{"formula": "Ru at the Σ11 (332)[1-10] symmetric tilt grain boundary in fcc Cu", "case": "0.83 solute atoms per nm²", "xc": "RPBE", "remark": "the same calculation in r2SCAN missed its lab check", "min. E_seg, E(most stable segregation site) − E(most stable site in bulk Cu) [eV]": 0.02}
{"formula": "the reaction CH3C(CH3)CH3* → CH3C(CH2)CH3* + H* on Si-terminated tetragonal WSi2(112) precovered with 14.5 Si per nm²", "case": "1.24 nm² cell", "xc": "harmonic transition-state theory on RPBE//rev-vdW-DF2", "remark": "the surface itself rearranges; an adsorbed state may be short-lived; the layer rearranges into a lower form than its reference; the search may have missed a lower arrangement of the layer", "log10(k_rev/s⁻¹) at 300 °C, per site at unit coverages": -3.9}
{"formula": "single Sb adatom on bare CoSi2(111), ending in a Si-Co-Si trilayer", "case": "no reaction with the surface", "xc": "r2SCAN+rVV10", "remark": "this method missed its lab check", "energy required to remove the adatom from the surface to vacuum as a free atom [eV]": 4.01}
{"formula": "bare Ru(0001)", "case": "C atom (in C4H12N2Ti; bonded to 3 H and N; one of 4 alike) of the adsorbed product of the step Ti(NMe2)3* → Ti(NMe2)2* + NMe2* (earlier: Ti(NMe2)4 dissociates at its bond to NMe2), coverage 0.99 per nm²", "xc": "RPBE ΔSCF on r2SCAN+rVV10 geometries", "remark": "not checked against measurements; the product may have lower forms", "core-level C 1s binding-energy shift (relative to C bonded to 3 H and N in gaseous Ti(NMe2)4, a mean over 8 such atoms, after adding the adsorbate-free surface's work function) [eV]": -0.53}
{"formula": "WN", "sg": "Pm-3m", "case": "Bi on W's site", "xc": "PBEsol on r2SCAN geometries", "remark": "not checked against measurements", "heat of solution of bismuth (references: bulk Bi and bulk W) [eV]": 6.33}
{"formula": "a-HfO2 with OH coverage of 6.7 nm⁻²", "case": "surface O atom (bonded to 2 Hf, and to Hf of the adsorbate; 2.0 Å below the adsorbate-free surface's top heavy atom) beside the adsorbed product of the step O-H* + O-HfCl3* → (O)2HfCl2* + HCl (earlier: HfCl4 binds at O-H and loses Cl as HCl), at a coverage of 0.84/nm²", "xc": "PBEsol ΔSCF on r2SCAN+rVV10 geometries", "remark": "its lab check passed, but had no case like this; one small patch, and a learned potential made the glass; the product may have lower forms", "O 1s BE (vs. E_vac of the adsorbate-free surface, one-point calibration to experiment) [eV]": 534.61, "XPS chemical shift of O 1s from the substrate component [eV]": 0.10}
{"formula": "H2O oxidative addition at Rh(Me-amd)(CO)2 forming RhH(Me-amd)(OH)(CO)2 in the gas phase", "case": "Me-amd: N,N'-dimethylacetamidinate", "xc": "ωB97X-D3(BJ)", "remark": "a species has a lower, rearranged form", "Hirshfeld charge on Rh in the product [e]": 0.42}
{"formula": "cleavage of hydrogen from surface-bound CH3CHCH, with CH3CCH and H both staying adsorbed, on Mo5Si3(110) terminated by silicon", "xc": "rev-vdW-DF2", "remark": "this method missed its lab check", "intrinsic activation energy of the surface step, from the adsorbed reactant [eV]": 0.62}
{"formula": "shorted capacitor of wurtzite Al0.67Sc0.33N (0001) on Ti-ended TiN(111) and under W(110)", "case": "8 cation planes thick, ordered alloy with zigzag chains of the rarer cation, rock-salt TiN and bcc W strained to fit the film, abrupt single-domain model, polarized toward the top interface", "xc": "TASK on r2SCAN+rVV10 geometries", "remark": "not checked against measurements; the bottom electrode is strained by up to 5.6%", "out-of-plane electric field E_z inside the film (negative if antiparallel to P) [MV/cm]": 5.3}
{"formula": "interstitial Ga near the interface of amorphous HfO2 on amorphous In3GaZn2O8", "case": "2.6 Å into the amorphous In3GaZn2O8 from interface 2, bonded to 4 O at charge +3", "xc": "HISS", "remark": "one site in one model; shallow levels aren't counted; includes a wider rearrangement of the stack", "stable defect charge from VBM to CBM of amorphous In3GaZn2O8 [e]": 3}
{"formula": "8-formula-unit SrTiO3 perovskite supercell with 1 Ca substituted for Sr and 1 Zr for Ti", "case": "stress-free P1 structure, one SQS configuration, axes of the pseudocubic cell with a ≤ b ≤ c", "xc": "r2SCAN+rVV10", "remark": "not checked against measurements; the perovskite cell's tilts and polarity may come from its cation order", "average bond angle at anions shared by neighboring octahedra [degrees]": 166.0, "largest deviation of α, β or γ from 90° [degrees]": 0.1}
{"formula": "α-Al2O3", "sg": "R-3c", "case": "interstitial W, net spin 1 μB at charge +3 and 2 μB at charge +2, in a metastable form at charge +3", "xc": "HISS", "remark": "one charge is never the lowest (negative U); the same atoms are lower as another defect; such values missed their lab check", "emission FWHM at 0 K for electron capture in charge state +3 [eV]": 0.78, "emission bandwidth at 0 K for hole capture by a center of charge +2 [eV]": 0.77}
{"formula": "Ir", "sg": "Fm-3m", "case": "adsorbed atomic N on the (111) surface, unreconstructed, with the B step (close-packed, with a triangular microfacet), on the vicinal (332) surface with terraces 12.5 Å wide, one N per 8.1 Å of step", "xc": "PBEsol", "remark": "the same calculation in r2SCAN+rVV10 missed its lab check", "energy gain on moving from the preferred terrace site to the preferred step site (positive if more stable at the step) [eV]": 0.38, "change in step line energy upon N segregation from the terrace to the step edge [meV/Å]": -47, "log10 of the step-to-terrace site occupancy ratio (most stable site of each, dilute Boltzmann estimate at 25 °C)": 6.5, "log10 of the step-to-terrace site occupancy ratio (most stable site of each, dilute Boltzmann estimate at 200 °C)": 4.1, "log10 of the step-to-terrace site occupancy ratio (most stable site of each, dilute Boltzmann estimate at 400 °C)": 2.9}
{"formula": "hexagonal germanium dioxide", "case": "germanium vacancy (V(Ge)), total magnetic moment 0 μB for q = -2 and 1 μB for q = -3, metastable configuration at q = -2", "xc": "HISS", "remark": "one charge is never the lowest (negative U); an unsure charge correction", "generalised configuration coordinate offset ΔQ between the -2 and -3 charge states [amu^½ Å]": 20.24, "maximum atomic displacement between charge states -2 and -3 [angstrom]": 1.68}
{"formula": "Au/Ag(111) (single adatom, 3% biaxial compression)", "xc": "PBEsol", "remark": "not checked against measurements", "adatom migration barrier for hopping in the most favourable direction [eV]": 0.063}
{"formula": "In-Ga-Zn oxide (amorphous, 1:4:1 metal atomic ratio)", "case": "Zn atom (bonded to 5 O; 2.54 Å from the defect) at interstitial H (charge +1; as a hydroxyl; nearest metals Zn at 2.5 Å, Ga at 2.5 Å, Ga at 2.6 Å, Zn at 2.6 Å and Ga at 2.7 Å)", "xc": "LAK on r2SCAN geometries", "remark": "such values missed their lab check; a learned potential made the glass; the sign means little, as η is near 1", "C_Q(⁶⁷Zn) [MHz]": -20.4}
{"formula": "Si(NH2)2(OH)-NHSiH3 + H3O⁺ acid hydrolysis reaction in water (Si–N cleavage, silicon nitride cluster model)", "case": "4 additional explicit H₂O, etchant at 1 mol L⁻¹, associative reaction path", "xc": "PBE0-D3(BJ)/SMD//B3LYP-D4", "remark": "this method missed its lab check", "Gibbs free energy of the fourth intermediate (adduct) relative to the separated reactants at 25 °C [kJ/mol]": -31.5, "G(TS5) − G(separated reactants) at 25 °C for the step with 3 H transfers [kJ/mol]": -11.4, "ΔG(INT5, adduct) at 25 °C relative to separated reactants [kJ/mol]": -71.0, "Gibbs energy of the sixth activated complex (Si-N cleavage) minus the summed Gibbs energies of the isolated reactants at 25 °C [kJ/mol]": -42.9, "free energy of the product complex with respect to the isolated reactants at 25 °C [kJ/mol]": -107.5}
{"formula": "GeSe2 glass", "case": "reaction Ge-Se + HCl → Ge-Cl + H-Se of one molecule with one Ge-Se bond, single 2.44 Å bond picked for low TS energy, attacked Ge 2-fold coordinated by Se, leaving Se 2-fold coordinated by Ge, bond angle at that Se 94°", "xc": "r2SCAN on r2SCAN+rVV10 geometries", "remark": "the same calculation in r2SCAN+rVV10 missed its lab check on reaction energies; a learned potential made the glass; the attacked bond doesn't fully break", "energy change on reaction, starting from the free gas and the gas-free glass (negative when favoured) [eV]": 0.15}
{"formula": "a single Co adatom on bare Si0.5Ge0.5(100), with buckled dimers (p(2×2))", "case": "including any reaction with the surface", "xc": "rev-vdW-DF2", "remark": "the same calculation in r2SCAN+rVV10 missed its lab check; an atom lies within the surface; it reacts with the surface, and a lower structure may well be missing", "energy required to remove the adatom from the surface to vacuum as a free atom [eV]": 4.56}
{"formula": "CCHCH(O)CHCH ring adsorbed on Pt(111)", "xc": "rev-vdW-DF2", "sum of net atomic Bader charges over the adsorbate [e]": -0.33, "ΔWF on adsorption, 1.29 nm² per adsorbate [eV]": -0.75, "top harmonic vibrational frequency of the adsorbed species [cm^-1]": 3098}
{"formula": "pristine Ge(100) in the p(2×2) buckled-dimer reconstruction after an uptake of 1.6 F atoms nm⁻²", "case": "recoil ejection of F from the surface, one trajectory with 5.173 eV imparted along the outward normal to the topmost atom, F, held to the surface by 1 F-Ge bond, 1.28 nm² surface cell at 0 K", "xc": "r2SCAN molecular dynamics", "peak retarding force on the recoiling fluorine atom [eV/Å]": 3.19, "upward displacement of the F atom at maximum force [angstrom]": 0.45, "ejection angle from the surface normal as the F clears the surface [degrees]": 11, "in-plane kinetic energy of F on leaving the surface [eV]": 0.03, "instantaneous kinetic energy of the substrate atoms as the F breaks clear [eV]": 0.11, "maximum atomic displacement in the slab as the F atom clears the surface [angstrom]": 0.31}
{"formula": "HfZrO4", "sg": "Pc", "case": "Ag on Hf's site, polar orthorhombic phase, Hf and Zr in alternate (001) planes, charge +1, spin 1, about C1 symmetry, nucleus: Hf with 7 O at 2.03 to 2.24 Å, 2.24 Å from the atom with the most spin", "xc": "PBEsol on HSE06 geometries", "remark": "hardly checked against measurements for such a metal; a lower, rearranged state exists; the isotropic part lacks core polarization", "¹⁷⁷Hf Fermi contact hyperfine interaction [MHz]": -5.19, "¹⁷⁷Hf dipolar HFC A_dip (A∥ = A_iso + 2A_dip) [MHz]": -0.15}
{"formula": "reaction AlCl3* → AlCl2* + Cl* on Al-terminated RuAl(100) precovered with 1.9 chd per nm²", "case": "1.61 nm² cell, chd: 1,3-cyclohexadiene", "xc": "optB88-vdW//rev-vdW-DF2", "remark": "the same calculation in rev-vdW-DF2 missed its lab check on clean surfaces' barriers; the saddle has no imaginary mode on a rigid slab; the clean surface's cell may differ in width; the clean surface's value is doubtful", "coverage-induced shift of the transition-state energy from its clean-surface value, both relative to the gas phase [eV]": -0.15}
{"formula": "a-GaZnO (Ga:Zn = 1:1)", "case": "O atom (bonded to 2 Ga and 1 Zn at 1.83 to 1.97 Å), defect-free, melt-quenched sample 6", "xc": "r2SCAN", "remark": "such values missed their lab check; a learned potential made the glass", "electric quadrupole coupling constant C_Q of the O-17 nucleus [MHz]": 4.96, "asymmetry parameter η of the electric field gradient tensor": 0.52}